Al₅CuTi₄ [P4/mmm] by HSE -> density of states within about 0.2 eV of the Fermi level 0.485 states/eV per atom, shear modulus (Hill average) 83.84 GPa, Young's modulus (Hill average) 204.6 GPa, elastic constant C11 228.5 GPa, elastic constant C12 63.69 GPa, elastic constant C13 83.46 GPa
Nb₃SSe₇Ti [Pm] by HSE12s -> magnetic moment 0.25 μB per atom
ZrMnPt2 [P4/mmm] by SCAN+rVV10 -> magnetic moment 0.74 μB per atom
LuI3 [P63/m], +3.6% shear strain between [0001] and [11-20] by rev-vdW-DF2 -> computed band gap 2.18 eV; vs experimental value: unstrained LuI3 (R-3): band gap = 4.2 eV
F₆PtSr [Fm-3m] by r²SCAN (remark: doubtful) -> hole mass (harmonic mean over directions) 6.138 m_e
Al₂Co₃ [R-3m], +0.8% uniaxial strain parallel to [0001] by GGA-PBEsol -> density of states within about 0.2 eV of the Fermi level 1.103 states/eV per atom, spin polarisation near the Fermi level -68.18 %, largest spin moment on one atom 0.904 μB, energy relative to the unstrained cell 0.603 meV/atom, uniaxial stress, positive in tension 2.109 GPa
Hf₄NiPb₄Pd₇ [P-43m] by r²SCAN+rVV10 -> formation energy -0.47 eV per atom
B2 SnTe by r²SCAN -> lattice constant a 3.883 Å, density 6.986 g/cm³, mean distance to the nearest neighbour 3.363 Å, shortest distance from Te to its first shell of neighbours 3.363 Å, longest distance from Te to its first shell of neighbours 3.363 Å; vs experimental value: SnTe (Fm-3m): density = 6.445 g/cm³ (single crystal, 300 K)